DFT results

PBEsol+D3(BJ) gives Ga2SnI6 (space group R3, no. 146) an orientationally averaged effective hole mass (harmonic average) of 1.540 mₑ, an arithmetic mean of the Voigt and Reuss shear moduli of 9.94 GPa, an E_Hill of 26.03 GPa, a second-order elastic constant C11 of 41.82 GPa, a second-order elastic constant C12 of 13.80 GPa and a second-order elastic constant C13 of 15.33 GPa.
r2SCAN predicts that RbScO2 (space group P4/nmm, no. 129) has an orientationally averaged effective hole mass (harmonic average) of 1.940 mₑ.
r²SCAN+rVV10 predicts that CsRb2InBr3Cl (space group Pm, no. 6) (remark: doubtful) has an orientationally averaged effective hole mass (harmonic average) of 2.192 mₑ.
PBEsol gives ZrGeO4 (space group I-4m2) (remark: doubtful) an orientationally averaged effective hole mass (harmonic average) of 5.274 mₑ.